r2SCAN run on hexagonal Gd2O2S (space group P-3m1), (10-11) surface, 11.8 Å film finished: E_vac − E_CBM = 1.48 eV
OFR2 run on CdO (space group I4/mcm) finished: density of states N(E) averaged over approximately E_F ± 0.2 eV = 0.098 states/eV per atom
HSE06 run on K2AuAgO4 (space group Amm2), neutral O vacancy (site 1 of 2), 32-atom cell finished: calculated largest energy gap near the Fermi level = 1.973 eV, calculated highest occupied to lowest unoccupied eigenvalue gap = 1.973 eV
PBEsol run on Zr3PtCu2Al3 (space group P31m), neutral Pt-on-Al antisite, 27-atom cell, from the pure elements finished: E_form = 0.08 eV
r2SCAN run on CsBr2(110) surface (space group I4/mmm, #139), 3.4 Å film finished: E_vac − E_CBM = 3.24 eV
r2SCAN run on GdPd2Ga2Si (space group Cmmm, #65) finished: atomic volume = 17.0 A^3/atom
MS0 run on chalcopyrite CdGeP2 (space group I-42d), Na substituting for Cd, 1 in 10 (remark: doubtful: it includes the strain energy of another functional's geometry) finished: substitutional energy = 0.82 eV
BLYP run on TiCuB (space group Cmcm), (001) surface, 7.5 Å film finished: calculated band gap E_g = 0.00 eV
PBEsol run on LaYFe2CSi2 (space group Cm, #8) finished: atomic volume = 16.0 A^3/atom
LDA run on Rh2MoWO10 (space group Pmm2, #25) (remark: doubtful) finished: magnetization M = 0.00 μB per atom
HSE06 run on plumbic oxide (space group C2/m, #12) finished: calculated band gap E_g = 0.75 eV; vs measured: PbO2 (β, P42/mnm): optical gap 1.7 eV
PBEsol run on RuCuAl3(110) surface (space group I4mm, #107), 8.8 Å film finished: work function Φ = 4.51 eV